According to r2SCAN meta-GGA, LaGdCu2O2S2 [P4mm] has a sulfur 3p occupation number per atom of 4.9 and a centroid of the occupied S 3p PDOS (E_VBM = 0) of -3.85 eV. According to r2SCAN meta-GGA, Ta2V3B2 [C2/m] has a CIELAB lightness L* of 77, a CIE 1976 a* coordinate of 1, a CIELAB b* of 1 and a C* of 1. At the r2SCAN meta-GGA level, Nb5Pd4Si4 [I4/m] shows an abs. cross section per particle volume (small sphere in water, 400–700 nm) of 14 μm²/μm³ and an abs. cross section per particle volume (small sphere in water, 700–1350 nm) of 4.9 μm²/μm³. According to r2SCAN meta-GGA, YMgRh2 [Fm-3m] has an average Bader volume of Y of 13.6 Å³, an average Bader volume of Mg of 5.7 Å³ and an average Bader volume of Rh of 25.1 Å³.